Within LDA, the (11-20) face of molybdenum mononitride [P6₃/mmc] (film 7.1 angstroms in thickness) (remark: doubtful: it includes the strain energy of another functional's geometry) is found to have a γ_surf of 3.03 J/m².
Within PET-OMat-S (machine-learned potential), the (100) face of Mn₂Al₅ [P4/mbm] (film 8.8 angstroms in thickness) is found to have a γ_surf of 1.54 J/m².
Within PBEsol, the (001) face of HfTa₂C₃ [Immm] (film 19.2 angstroms in thickness) (remark: doubtful: it includes the strain energy of another functional's geometry) is found to have a γ_surf of 3.96 J/m².
Within PET-OMat-S (machine-learned potential), the (11-20) surface of AgInS2 [R-3m] (7.6 Å film) is found to have a γ_surf of 0.10 J/m².
The (11-20) face of CuPt-ordered InGaSb₂ [R3m] (film 4.5 angstroms in thickness) was studied in PBE, where its γ_surf equals 0.31 J/m².
Within r²SCAN, the (100) face of WGeSi [C2/m] (film 8.0 angstroms in thickness) (remark: doubtful: it includes the strain energy of another functional's geometry) is found to have a γ_surf of 2.03 J/m².
The (110) face of TaNbC₂ [P4/mmm] (film 8.9 angstroms in thickness) was studied in r²SCAN+D3(BJ), where its γ_surf equals 2.06 J/m².
The (11-20) face of CaSiGe [R3m] (film 7.8 angstroms in thickness) was studied in PET-OMat-S (machine-learned potential), where its γ_surf equals 0.88 J/m².
Within LDA, the (11-20) face of MgCdZnO₃ [P3m1] (film 6.3 angstroms in thickness) (remark: doubtful: it includes the strain energy of another functional's geometry) is found to have a γ_surf of 1.55 J/m².
The (100) face of LiFeP [P4/nmm] (film 7.3 angstroms in thickness) was studied in SevenNet-0 (machine-learned potential), where its γ_surf equals 1.17 J/m².
The (110) surface of ZrTi4N5 [I4/mmm] (4.3 Å film) was studied in LDA, where its γ_surf equals 1.70 J/m².
Within PBEsol, the (010) face of AuCu₄Al₅ [Cm] (film 8.2 angstroms in thickness) is found to have a γ_surf of 1.36 J/m².
The (110) face of VAl [P4/mmm] (film 15.1 angstroms in thickness) was studied in SCAN (remark: doubtful: it includes the strain energy of another functional's geometry), where its γ_surf equals 1.99 J/m².
The (10-10) face of CoNi₂Si₆ [P-3m1] (film 9.8 angstroms in thickness) was studied in MACE-MPA-0 (machine-learned potential), where its γ_surf equals 1.43 J/m².
The (010) face of W₅Mo [Cmmm] (film 4.5 angstroms in thickness) was studied in PET-OMAD-S (machine-learned potential), where its γ_surf equals 3.27 J/m².
Within PBEsol, the (11-20) face of Al₂PSb [P3m1] (film 10.2 angstroms in thickness) is found to have a γ_surf of 0.54 J/m².
The (010) face of Pd₂SiGe [Pmc2₁] (film 6.2 angstroms in thickness) was studied in PET-OMat-S (machine-learned potential), where its γ_surf equals 1.32 J/m².
The (0001) face of epsilon-indium sulphide (film 6.0 angstroms in thickness) was studied in LDA (remark: doubtful: it includes the strain energy of another functional's geometry), where its γ_surf equals 0.42 J/m².
The (0001) face of dhcp palladium (film 11.3 angstroms in thickness) was studied in PBEsol, where its γ_surf equals 1.62 J/m². Experiment gives Pd (fcc, Fm-3m) a mean surface energy of 2.1 J/m².
Within SevenNet-0 (machine-learned potential), the (0001) face of Fe₃Co₂ [R-3m] (film 4.1 angstroms in thickness) is found to have a γ_surf of 2.33 J/m².
The (11-20) face of AgCuI₂ [P3m1] (film 6.5 angstroms in thickness) was studied in PBEsol, where its γ_surf equals 0.06 J/m².
Within r²SCAN, the (11-20) face of InAlPSb [P3m1] (film 8.6 angstroms in thickness) (remark: doubtful: it includes the strain energy of another functional's geometry) is found to have a γ_surf of 0.55 J/m².
Within PBE, the (001) surface of rutile SnO2 [P42/mnm] (6.5 Å film) is found to have a γ_surf of 1.64 J/m².
Within MACE-MPA-0 (machine-learned potential), the (100) face of PdSn [Pnma] (film 6.2 angstroms in thickness) is found to have a γ_surf of 0.94 J/m².